Simulation summary

| compound | symmetry | observed | functional | remark | bulk modulus [GPa] |
|---|---|---|---|---|---|
| B2 PdAl | Pm-3m | - | PBEsol | - | 172 |
| tetragonal BaAl<sub>2</sub>AgGe (barium aluminum silver germanide) | I4mm, #107 | - | PET-MAD-S 1.6 (machine-learned potential) | - | 57 |
| monoclinic RbLiMg<sub>3</sub>O<sub>4</sub> (rubidium lithium magnesium oxide) | Cm, #8 | - | PBEsol | - | 79 |
| Ag7Cu | Fmmm | - | PET-OMAD-S (machine-learned potential) | - | 116 |
| tetragonal CaWS<sub>4</sub> (calcium tungsten sulfide) | I4<sub>1</sub>/a, #88 | - | PET-MAD-S 1.6 (machine-learned potential) | - | 44 |
| tetragonal ordered Sr<sub>0.5</sub>Ca<sub>0.5</sub>TiN<sub>2</sub> | P4mm, #99 | - | vdW-DF2 | - | 121 |
| LiNbIrIn | F-43m | - | PBEsol | - | 170 |
| TiMoAl2 | Imm2 | - | MACE-MPA-0 (machine-learned potential) | - | 143 |
| zinc-blende indium(III) nitride | - | InN (wurtzite, P63mc): bulk modulus 144 GPa (X-ray diffraction) | r2SCAN | - | 139 |
| TiPtNiZn | I-4m2 | - | PBEsol | - | 198 |
| Gd3ScO | Pm-3m | - | SevenNet-0 (machine-learned potential) | not the ground state | 60 |
| Ni6SnSb | P-6m2 | - | HSE06 | - | 186 |
| tetragonal intermetallic Al<sub>2</sub>Ir | P4/mmm, #123 | - | PET-OMAD-S (machine-learned potential) | - | 150 |
| trigonal Sr<sub>3</sub>Ag<sub>2</sub>Mg<sub>2</sub>P<sub>4</sub> (strontium silver magnesium phosphide) | P-3m1, #164 | - | PBEsol | - | 61 |
| hexagonal intermetallic Pt<sub>5</sub>Sn | P-62m, #189 | - | PBEsol | - | 245 |
| monoclinic As6 Be1 Ge3 Zn2 | C2, #5 | - | SevenNet-0 (machine-learned potential) | - | 59 |
| orthorhombic Nb<sub>2</sub>HfC<sub>3</sub> (niobium hafnium carbide) | Immm, #71 | - | PET-MAD-S 1.6 (machine-learned potential) | - | 267 |
| trigonal HfPt<sub>2</sub>O<sub>6</sub> (hafnium platinum oxide) | P-31m, #162 | - | PBEsol | - | 228 |
| orthorhombic zirconium monoboride | Cmcm, #63 | - | r2SCAN | - | 173 |
| Li2TeSeO6F2 | Cm | - | SevenNet-l3i5+D3(BJ) (machine-learned potential) | - | 21 |
| Nb5Pb3 | Cmmm | - | PBEsol | - | 142 |
| tetragonal ordered InAs<sub>0.8</sub>Sb<sub>0.2</sub> | I-4m2, #119 | - | SOGGA | - | 54 |
| orthorhombic Ag1 Al2 Ga4 Hg1 Y2 | C222, #21 | - | PBEsol | - | 88 |
| hexagonal Ca3 Na3 P2 Sb1 | P-62m, #189 | - | PBEsol | - | 41 |